According to GGA-PBEsol, Ag2 Rh3 Sb1 (P-3m1) (+2.4% biaxial strain in the (0001) plane) has a theoretical band gap of 0.00 eV.
At the r²SCAN level, Au1 Ge1 Sr2 (Amm2) shows a theoretical band gap of 0.00 eV.
According to HSE, La1 N2 Rh2 Sr1 (P-4m2) has a theoretical band gap of 0.00 eV.
At the optB88-vdW level, Ge3 Pt1 Sr1 (I4mm) shows a theoretical band gap of 0.00 eV. As measured, it has a band gap of 0 eV (BaNiSn3 type, a metal, no gap).